Relaxed structures from a DFT study of interstitial Ti at the Frank partial of vacancy type in Si (Fd-3m)

They can include metastable forms and reference structures, such as a clean host or a free molecule. Learned potentials proposed many of the starting structures, and made any amorphous part.

The defect in the dipole's cell (Si616Ti, charge +1, net moment 3 μB), relaxed in r2SCAN:
617
Lattice="21.269 -20.057 -2.2998 19.0102 20.057 1.6686 0 0 15.3992" pbc="T T T"
Si 31.863 -7.05 -0.557
Si 34.041 -6.05 -0.59
Si 34.054 -3.655 -0.614
Si 29.588 -3.147 -0.611
Si 36.287 -2.791 -0.623
Si 23.007 -13.381 -0.361
Si 23.031 -11.029 -0.365
Si 29.717 -10.592 -0.447
Si 25.259 -10.156 -0.395
Si 25.29 -7.797 -0.394
Si 20.736 -7.297 -0.356
Si 27.48 -6.793 -0.434
Si 20.726 -4.99 -0.351
Si 27.507 -4.415 -0.419
Si 22.927 -4.214 -0.36
Si 18.591 -1.136 -0.364
Si 18.445 -17.281 -0.339
Si 20.718 -16.524 -0.348
Si 20.754 -14.174 -0.337
Si 16.19 -13.322 -0.297
Si 16.2 -10.96 -0.291
Si 18.483 -10.341 -0.328
Si 18.497 -8.022 -0.335
Si 14.017 -6.879 -0.291
Si 14.034 -4.545 -0.328
Si 16.339 -4.169 -0.342
Si 22.75 -1.934 -0.288
Si 11.758 -9.705 -0.187
Si 11.726 -7.318 -0.161
Si 24.858 -1.112 -0.213
Si 7.358 -6.05 -0.084
Si 24.829 1.154 -0.113
Si 7.393 -3.632 -0.043
Si 9.662 -2.883 -0.047
Si 2.824 -0.381 0.041
Si 27.108 1.385 0.048
Si 7.314 0.442 0.129
Si 9.549 -0.345 0.241
Si 30.743 0.339 1.084
Si 32.977 -0.437 1.193
Si 30.736 -3.887 1.32
Si 32.919 -2.873 1.308
Si 13.176 -1.366 1.278
Si 39.71 -0.381 1.303
Si 37.464 0.392 1.279
Si 30.723 -6.318 1.369
Si 15.453 -1.137 1.435
Si 30.637 2.867 1.389
Si 32.893 3.644 1.37
Si 32.929 6.06 1.42
Si 26.375 -13.252 1.537
Si 26.4 -10.876 1.525
Si 28.58 -9.875 1.484
Si 28.616 -7.486 1.479
Si 24.124 -7.135 1.539
Si 26.31 -3.858 1.531
Si 15.427 1.128 1.532
Si 28.52 7.377 1.546
Si 28.519 9.764 1.522
Si 21.868 -17.288 1.574
Si 24.125 -16.487 1.567
Si 17.328 -14.128 1.616
Si 24.149 -14.124 1.561
Si 19.604 -13.422 1.589
Si 19.626 -11.083 1.591
Si 21.88 -10.313 1.564
Si 15.11 -10.095 1.64
Si 21.897 -7.981 1.564
Si 15.106 -7.75 1.626
Si 17.396 -7.242 1.592
Si 17.416 -4.944 1.583
Si 24.121 -4.808 1.555
Si 19.634 -4.227 1.578
Si 12.964 -3.653 1.595
Si 19.603 -1.921 1.57
Si 21.745 -1.15 1.633
Si 17.535 1.949 1.608
Si 26.238 6.899 1.621
Si 21.799 10.358 1.65
Si 24.08 10.98 1.616
Si 24.095 13.342 1.624
Si 12.837 -10.647 1.712
Si 26.065 -1.571 1.717
Si 21.691 1.15 1.685
Si 17.355 4.228 1.68
Si 23.933 4.186 1.668
Si 12.773 4.424 1.739
Si 26.235 4.566 1.662
Si 19.555 5.006 1.672
Si 19.545 7.312 1.677
Si 14.992 7.808 1.714
Si 21.783 8.04 1.658
Si 15.024 10.167 1.715
Si 17.252 11.043 1.685
Si 17.283 13.395 1.681
Si 19.538 14.187 1.661
Si 19.568 16.537 1.667
Si 21.84 17.292 1.66
Si 8.412 -6.992 1.826
Si 10.656 -6.364 1.789
Si 10.661 -3.946 1.837
Si 23.832 1.915 1.791
Si 12.802 6.801 1.753
Si 10.567 10.602 1.767
Si 3.98 -3.551 1.909
Si 6.249 -2.799 1.899
Si 3.999 2.802 1.943
Si 10.693 3.149 1.932
Si 6.233 3.664 1.934
Si 6.244 6.058 1.909
Si 8.422 7.06 1.877
Si 6.198 -0.386 2.028
Si 27.682 0.131 2.028
Si 3.962 0.409 1.978
Si 10.566 0.683 2.222
Si 29.716 -0.679 2.949
Si 12.603 -0.117 3.145
Si 34.09 0.396 3.143
Si 34.054 -3.656 3.236
Si 29.589 -3.144 3.239
Si 36.288 -2.792 3.227
Si 36.327 -0.398 3.192
Si 31.864 -7.051 3.292
Si 34.041 -6.05 3.261
Si 34.04 2.81 3.274
Si 36.307 3.566 3.261
Si 29.62 3.954 3.338
Si 29.717 -10.592 3.402
Si 27.481 -6.792 3.416
Si 27.508 -4.414 3.431
Si 16.449 -1.901 3.381
Si 29.635 6.375 3.396
Si 31.873 7.02 3.352
Si 18.448 -17.281 3.509
Si 20.72 -16.523 3.502
Si 20.75 -14.173 3.507
Si 23.004 -13.381 3.488
Si 16.191 -13.324 3.545
Si 23.031 -11.029 3.484
Si 18.483 -10.341 3.52
Si 25.259 -10.156 3.455
Si 18.497 -8.022 3.514
Si 25.29 -7.796 3.456
Si 20.736 -7.297 3.493
Si 20.726 -4.991 3.499
Si 14.034 -4.547 3.521
Si 16.339 -4.17 3.507
Si 22.926 -4.215 3.49
Si 18.591 -1.136 3.486
Si 18.538 1.163 3.537
Si 14.219 1.584 3.452
Si 25.168 10.118 3.534
Si 27.439 10.677 3.468
Si 16.202 -10.961 3.555
Si 14.017 -6.881 3.556
Si 22.748 -1.936 3.562
Si 24.855 -1.115 3.637
Si 20.679 1.935 3.601
Si 27.316 3.666 3.578
Si 13.972 3.87 3.639
Si 20.644 4.241 3.595
Si 16.16 4.821 3.615
Si 22.861 4.961 3.592
Si 16.158 7.148 3.631
Si 22.879 7.259 3.582
Si 25.166 7.775 3.555
Si 18.383 7.996 3.606
Si 18.403 10.328 3.606
Si 13.884 10.887 3.645
Si 20.656 11.099 3.58
Si 13.912 13.263 3.633
Si 20.684 13.438 3.581
Si 16.139 14.136 3.609
Si 22.96 14.142 3.557
Si 16.162 16.499 3.602
Si 18.419 17.299 3.595
Si 11.76 -9.714 3.654
Si 11.728 -7.326 3.686
Si 24.828 1.151 3.736
Si 11.668 7.496 3.691
Si 11.704 9.886 3.685
Si 7.356 -6.048 3.765
Si 7.393 -3.631 3.806
Si 9.662 -2.882 3.802
Si 9.562 6.327 3.8
Si 2.825 -0.381 3.891
Si 0.578 0.392 3.867
Si 27.106 1.378 3.895
Si 7.368 2.878 3.862
Si 9.549 3.896 3.851
Si 7.314 0.442 3.979
Si 9.548 -0.344 4.091
Si 30.739 0.352 4.927
Si 32.973 -0.434 5.039
Si 13.176 -1.366 5.127
Si 37.464 0.392 5.127
Si 30.723 -6.319 5.218
Si 30.737 -3.889 5.168
Si 32.917 -2.871 5.156
Si 39.71 -0.381 5.152
Si 30.623 2.889 5.219
Si 32.89 3.647 5.212
Si 28.58 -9.876 5.334
Si 28.616 -7.486 5.328
Si 15.453 -1.138 5.285
Si 32.929 6.067 5.254
Si 28.551 7.348 5.332
Si 21.868 -17.288 5.424
Si 24.125 -16.487 5.418
Si 24.149 -14.124 5.409
Si 19.605 -13.422 5.436
Si 26.375 -13.252 5.386
Si 19.627 -11.083 5.439
Si 26.4 -10.876 5.374
Si 21.88 -10.313 5.414
Si 21.897 -7.981 5.413
Si 17.396 -7.242 5.441
Si 24.124 -7.135 5.388
Si 17.415 -4.944 5.432
Si 24.12 -4.808 5.405
Si 19.633 -4.227 5.427
Si 26.309 -3.859 5.38
Si 12.964 -3.654 5.444
Si 19.602 -1.921 5.42
Si 15.427 1.128 5.382
Si 28.524 9.739 5.366
Si 17.33 -14.128 5.457
Si 15.11 -10.095 5.486
Si 15.106 -7.75 5.475
Si 21.744 -1.15 5.483
Si 21.691 1.15 5.535
Si 17.534 1.949 5.458
Si 17.353 4.228 5.531
Si 23.941 4.184 5.514
Si 26.247 4.563 5.5
Si 19.552 5.006 5.522
Si 26.263 6.896 5.465
Si 19.542 7.312 5.528
Si 21.779 8.041 5.508
Si 21.798 10.359 5.5
Si 17.252 11.042 5.536
Si 24.078 10.982 5.466
Si 24.094 13.343 5.474
Si 17.283 13.394 5.531
Si 19.538 14.186 5.511
Si 19.568 16.537 5.517
Si 21.84 17.292 5.51
Si 12.837 -10.648 5.558
Si 10.656 -6.366 5.634
Si 26.062 -1.573 5.567
Si 23.833 1.914 5.64
Si 12.774 4.424 5.589
Si 12.802 6.801 5.603
Si 14.992 7.808 5.564
Si 15.025 10.167 5.564
Si 10.567 10.601 5.617
Si 8.412 -6.991 5.671
Si 10.661 -3.947 5.684
Si 6.249 -2.8 5.748
Si 8.422 7.06 5.727
Si 3.98 -3.551 5.76
Si 3.962 0.409 5.828
Si 3.999 2.802 5.793
Si 10.693 3.149 5.782
Si 6.233 3.664 5.784
Si 6.245 6.058 5.759
Si 6.198 -0.387 5.878
Si 27.68 0.128 5.876
Si 10.566 0.683 6.072
Si 29.717 -0.68 6.79
Si 36.326 -0.398 7.039
Si 12.603 -0.118 6.995
Si 34.09 0.396 6.988
Si 31.864 -7.052 7.141
Si 34.042 -6.05 7.109
Si 34.054 -3.656 7.083
Si 29.59 -3.144 7.085
Si 36.288 -2.792 7.076
Si 34.041 2.809 7.113
Si 36.308 3.565 7.107
Si 16.449 -1.901 7.231
Si 29.62 3.956 7.184
Si 29.635 6.376 7.218
Si 31.873 7.02 7.191
Si 23.007 -13.381 7.336
Si 23.031 -11.029 7.333
Si 29.717 -10.593 7.252
Si 25.26 -10.156 7.305
Si 25.29 -7.796 7.305
Si 20.736 -7.298 7.343
Si 27.481 -6.792 7.266
Si 20.725 -4.991 7.349
Si 27.508 -4.414 7.28
Si 22.926 -4.215 7.34
Si 18.591 -1.136 7.336
Si 14.219 1.584 7.302
Si 27.439 10.678 7.301
Si 18.445 -17.281 7.357
Si 20.718 -16.524 7.352
Si 20.754 -14.174 7.353
Si 16.194 -13.322 7.386
Si 16.201 -10.96 7.401
Si 18.483 -10.341 7.369
Si 18.496 -8.022 7.363
Si 14.017 -6.88 7.404
Si 14.033 -4.546 7.371
Si 16.339 -4.17 7.356
Si 22.746 -1.937 7.412
Si 18.538 1.163 7.387
Si 27.316 3.666 7.425
Si 20.645 4.241 7.442
Si 22.861 4.961 7.435
Si 22.88 7.258 7.427
Si 25.168 7.772 7.39
Si 25.169 10.117 7.382
Si 20.656 11.099 7.431
Si 20.684 13.438 7.432
Si 22.96 14.142 7.408
Si 18.419 17.299 7.445
Si 11.759 -9.709 7.496
Si 11.727 -7.321 7.534
Si 24.854 -1.115 7.486
Si 20.679 1.935 7.45
Si 13.972 3.87 7.49
Si 16.16 4.821 7.466
Si 16.158 7.148 7.482
Si 11.668 7.496 7.541
Si 18.384 7.996 7.458
Si 11.705 9.885 7.535
Si 18.403 10.328 7.456
Si 13.884 10.886 7.495
Si 13.912 13.262 7.483
Si 16.139 14.135 7.459
Si 16.162 16.498 7.451
Si 7.358 -6.05 7.614
Si 24.828 1.15 7.585
Si 7.393 -3.632 7.656
Si 9.662 -2.883 7.651
Si 2.825 -0.381 7.741
Si 0.578 0.392 7.716
Si 27.106 1.378 7.741
Si 7.368 2.878 7.712
Si 9.549 3.896 7.7
Si 9.562 6.327 7.651
Si 7.314 0.441 7.829
Si 9.549 -0.345 7.94
Si 30.742 0.341 8.768
Si 32.977 -0.438 8.886
Si 30.737 -3.89 9.015
Si 32.919 -2.874 9.005
Si 13.176 -1.366 8.977
Si 39.71 -0.381 9.002
Si 37.464 0.392 8.976
Si 30.641 2.872 9.048
Si 30.723 -6.32 9.068
Si 15.454 -1.137 9.135
Si 32.897 3.645 9.051
Si 32.934 6.059 9.087
Si 28.517 7.382 9.117
Si 26.374 -13.252 9.236
Si 26.4 -10.876 9.224
Si 28.58 -9.876 9.183
Si 28.616 -7.487 9.178
Si 24.125 -7.135 9.238
Si 26.31 -3.859 9.229
Si 15.427 1.128 9.232
Si 28.517 9.766 9.212
Si 21.868 -17.288 9.274
Si 24.125 -16.487 9.267
Si 17.344 -14.133 9.288
Si 24.148 -14.124 9.259
Si 19.615 -13.421 9.283
Si 19.627 -11.081 9.288
Si 21.881 -10.313 9.263
Si 15.105 -10.096 9.331
Si 21.898 -7.98 9.263
Si 15.103 -7.749 9.324
Si 17.394 -7.243 9.291
Si 17.414 -4.945 9.282
Si 24.12 -4.808 9.254
Si 19.633 -4.227 9.277
Si 12.965 -3.654 9.294
Si 19.602 -1.921 9.27
Si 21.744 -1.15 9.333
Si 17.535 1.949 9.308
Si 26.237 4.562 9.34
Si 26.241 6.895 9.314
Si 21.8 10.358 9.35
Si 24.08 10.98 9.316
Si 24.095 13.342 9.324
Si 12.826 -10.635 9.407
Si 26.06 -1.573 9.416
Si 21.691 1.15 9.384
Si 17.355 4.228 9.381
Si 23.933 4.185 9.361
Si 12.773 4.424 9.439
Si 19.555 5.006 9.372
Si 19.546 7.312 9.378
Si 14.992 7.808 9.415
Si 21.785 8.04 9.357
Si 15.024 10.167 9.415
Si 17.252 11.043 9.386
Si 17.283 13.395 9.381
Si 19.538 14.187 9.361
Si 19.568 16.537 9.367
Si 21.84 17.292 9.36
Si 8.413 -6.991 9.523
Si 10.656 -6.365 9.484
Si 10.661 -3.947 9.535
Si 23.832 1.915 9.488
Si 12.802 6.801 9.454
Si 10.567 10.601 9.466
Si 3.98 -3.551 9.609
Si 6.249 -2.8 9.598
Si 3.999 2.802 9.642
Si 10.693 3.149 9.632
Si 6.233 3.663 9.634
Si 6.244 6.058 9.608
Si 8.421 7.06 9.577
Si 6.198 -0.387 9.728
Si 27.677 0.128 9.723
Si 3.962 0.409 9.678
Si 10.566 0.683 9.922
Si 29.712 -0.689 10.627
Si 12.603 -0.118 10.844
Si 34.09 0.397 10.835
Si 34.054 -3.655 10.934
Si 29.588 -3.152 10.934
Si 36.287 -2.791 10.926
Si 36.327 -0.396 10.889
Si 31.863 -7.05 10.992
Si 34.041 -6.05 10.96
Si 34.032 2.812 10.958
Si 36.306 3.561 10.96
Si 29.599 3.932 10.972
Si 29.588 6.424 10.978
Si 31.895 7.038 11.008
Si 29.716 -10.592 11.102
Si 27.48 -6.794 11.116
Si 27.506 -4.417 11.13
Si 16.449 -1.9 11.081
Si 18.447 -17.281 11.209
Si 20.719 -16.524 11.201
Si 20.75 -14.175 11.208
Si 23.004 -13.382 11.188
Si 16.287 -13.293 11.244
Si 23.031 -11.03 11.184
Si 18.49 -10.333 11.22
Si 25.259 -10.156 11.155
Si 18.499 -8.016 11.213
Si 25.289 -7.798 11.155
Si 20.739 -7.295 11.193
Si 20.727 -4.989 11.199
Si 14.034 -4.545 11.221
Si 16.339 -4.169 11.207
Si 22.927 -4.213 11.19
Si 18.591 -1.136 11.186
Si 18.539 1.164 11.237
Si 14.219 1.584 11.152
Si 25.171 10.118 11.234
Si 27.441 10.678 11.161
Si 16.202 -10.933 11.255
Si 14.018 -6.879 11.256
Si 22.748 -1.934 11.263
Si 24.856 -1.113 11.338
Si 20.681 1.936 11.3
Si 27.299 3.668 11.266
Si 13.972 3.87 11.339
Si 20.647 4.241 11.294
Si 16.161 4.821 11.315
Si 22.865 4.962 11.288
Si 16.158 7.148 11.331
Si 22.885 7.259 11.281
Si 25.174 7.774 11.25
Si 18.384 7.996 11.307
Si 18.403 10.328 11.306
Si 13.884 10.887 11.345
Si 20.656 11.099 11.28
Si 13.912 13.263 11.332
Si 20.684 13.438 11.281
Si 16.139 14.136 11.309
Si 22.96 14.142 11.257
Si 16.162 16.499 11.301
Si 18.419 17.299 11.294
Si 11.762 -9.702 11.351
Si 11.729 -7.317 11.385
Si 24.827 1.152 11.434
Si 11.667 7.496 11.391
Si 11.704 9.886 11.385
Si 7.358 -6.05 11.465
Si 7.393 -3.632 11.506
Si 9.662 -2.883 11.502
Si 9.562 6.327 11.5
Si 2.824 -0.381 11.591
Si 0.578 0.392 11.566
Si 27.107 1.379 11.59
Si 7.368 2.878 11.562
Si 9.549 3.896 11.55
Si 7.314 0.441 11.679
Si 9.549 -0.345 11.79
Si 30.74 0.302 12.615
Si 32.987 -0.435 12.738
Si 13.176 -1.366 12.827
Si 37.463 0.392 12.827
Si 30.722 -6.318 12.918
Si 30.735 -3.887 12.868
Si 32.918 -2.872 12.856
Si 39.71 -0.381 12.852
Si 30.592 2.844 12.92
Si 32.899 3.63 12.911
Si 28.58 -9.876 13.033
Si 28.616 -7.486 13.028
Si 15.453 -1.137 12.985
Ti 30.691 5.473 12.984
Si 33.051 6.129 12.95
Si 28.542 7.384 13.033
Si 21.868 -17.288 13.124
Si 24.125 -16.487 13.117
Si 24.148 -14.124 13.11
Si 19.615 -13.421 13.142
Si 26.374 -13.252 13.086
Si 19.627 -11.081 13.141
Si 26.4 -10.876 13.074
Si 21.881 -10.312 13.114
Si 21.898 -7.98 13.113
Si 17.395 -7.242 13.143
Si 24.125 -7.134 13.088
Si 17.415 -4.944 13.132
Si 24.122 -4.806 13.104
Si 19.633 -4.226 13.127
Si 26.311 -3.856 13.08
Si 12.965 -3.654 13.145
Si 19.602 -1.92 13.12
Si 15.427 1.128 13.082
Si 28.529 9.76 13.068
Si 17.343 -14.133 13.184
Si 15.106 -10.093 13.195
Si 15.104 -7.747 13.177
Si 21.745 -1.148 13.184
Si 21.693 1.152 13.234
Si 17.535 1.949 13.157
Si 17.355 4.228 13.23
Si 23.943 4.187 13.214
Si 26.249 4.565 13.197
Si 19.555 5.006 13.221
Si 26.264 6.896 13.169
Si 19.545 7.312 13.227
Si 21.783 8.04 13.207
Si 21.799 10.358 13.2
Si 17.252 11.043 13.235
Si 24.079 10.981 13.165
Si 24.095 13.343 13.174
Si 17.283 13.395 13.231
Si 19.538 14.187 13.211
Si 19.568 16.537 13.217
Si 21.841 17.292 13.209
Si 12.825 -10.626 13.265
Si 10.656 -6.365 13.337
Si 26.066 -1.568 13.266
Si 23.835 1.917 13.34
Si 12.774 4.424 13.289
Si 12.802 6.801 13.303
Si 14.992 7.808 13.264
Si 15.025 10.167 13.264
Si 10.567 10.602 13.316
Si 8.412 -6.991 13.374
Si 10.661 -3.947 13.385
Si 6.249 -2.8 13.448
Si 8.421 7.06 13.426
Si 3.98 -3.551 13.459
Si 3.962 0.409 13.528
Si 3.999 2.802 13.492
Si 10.693 3.149 13.482
Si 6.233 3.663 13.484
Si 6.244 6.058 13.458
Si 6.198 -0.387 13.578
Si 27.682 0.138 13.578
Si 10.566 0.683 13.772
Si 29.714 -0.68 14.501
Si 36.327 -0.397 14.741
Si 12.603 -0.118 14.694
Si 34.09 0.397 14.693
Si 34.031 2.813 14.829
Si 36.305 3.562 14.808
Si 16.449 -1.9 14.93
Si 29.602 3.914 14.933
Si 31.891 7.05 14.932
Si 14.219 1.584 15.002
Si 29.589 6.432 15.023
Si 27.441 10.679 15.01
Si 18.539 1.164 15.086
Si 27.295 3.68 15.136
Si 20.647 4.241 15.142
Si 22.865 4.962 15.138
Si 22.883 7.259 15.129
Si 25.171 7.774 15.094
Si 25.171 10.118 15.081
Si 20.656 11.099 15.13
Si 20.684 13.438 15.131
Si 22.96 14.142 15.107
Si 18.419 17.299 15.144
Si 20.68 1.936 15.15
Si 13.972 3.87 15.189
Si 16.161 4.821 15.165
Si 16.158 7.148 15.181
Si 11.667 7.496 15.24
Si 18.384 7.996 15.157
Si 11.704 9.886 15.235
Si 18.403 10.328 15.155
Si 13.884 10.886 15.194
Si 13.912 13.263 15.182
Si 16.139 14.136 15.159
Si 16.162 16.5 15.151
Si 9.562 6.327 15.35
Si 0.578 0.392 15.416
Si 7.368 2.878 15.412
Si 9.549 3.896 15.4
